With PET-OMat-S (machine-learned potential), we obtain for SrPdBr6 in R-3 an elastic constant C44 of 9.12 GPa, a Poisson's ratio (Hill average) of 0.350, a longitudinal speed of sound in a polycrystal of 2.442 km/s, a transverse speed of sound in a polycrystal of 1.173 km/s and an elastic Debye temperature of 123.9 K. With PET-OMAD-S (machine-learned potential), we obtain for CuIn3Sb2S2 in P-4m2 an elastic constant C44 of 24.34 GPa, a Poisson's ratio (Hill average) of 0.336, a longitudinal speed of sound in a polycrystal of 3.780 km/s, a transverse speed of sound in a polycrystal of 1.877 km/s and an elastic Debye temperature of 209.1 K. With GGA-PBEsol, we obtain for AgPdSn in F-43m (at the lattice parameters of AgAuSn) an elastic constant C44 of 9.59 GPa, a Poisson's ratio (Hill average) of 0.440, a longitudinal speed of sound in a polycrystal of 3.044 km/s, a transverse speed of sound in a polycrystal of 0.996 km/s and an elastic Debye temperature of 120.9 K. With EAM (force field), we obtain for Ti2WCu6 in P6/mmm an elastic constant C44 of 28.02 GPa, a Poisson's ratio (Hill average) of 0.328, a longitudinal speed of sound in a polycrystal of 4.640 km/s, a transverse speed of sound in a polycrystal of 2.347 km/s and an elastic Debye temperature of 326.2 K. Calculations on Pu2Ni in P-62m with PET-OMat-S (machine-learned potential) (remark: not the ground state) yield an elastic constant C44 of 11.04 GPa, a Poisson's ratio (Hill average) of 0.436, a longitudinal speed of sound in a polycrystal of 2.156 km/s, a transverse speed of sound in a polycrystal of 0.724 km/s and an elastic Debye temperature of 88.42 K. With PET-OMAD-S (machine-learned potential), we obtain for W3Ge4 in I4/mmm an elastic constant C44 of 156.9 GPa, a Poisson's ratio (Hill average) of 0.233, a longitudinal speed of sound in a polycrystal of 5.291 km/s, a transverse speed of sound in a polycrystal of 3.123 km/s and an elastic Debye temperature of 418.1 K. With MACE-MPA-0+D3(BJ) (machine-learned potential), we obtain for La2CCl2 in P-3m1 an elastic constant C44 of 14.70 GPa and a Poisson's ratio (Hill average) of 0.300. With SevenNet-0 (machine-learned potential), we obtain for CaRuO4 in I41/a (remark: not the ground state) an elastic constant C44 of 33.59 GPa, a Poisson's ratio (Hill average) of 0.310, a longitudinal speed of sound in a polycrystal of 5.405 km/s, a transverse speed of sound in a polycrystal of 2.835 km/s and an elastic Debye temperature of 397.1 K.